Simulation summary

* wurtzite gallium nitride, C_Ga–As_N: r²SCAN (remark: As_N–C_Ga(+1) can rearrange into a lower defect; As_N–C_Ga can rearrange into a lower defect) E(+/3+) - E_VBM -0.21 eV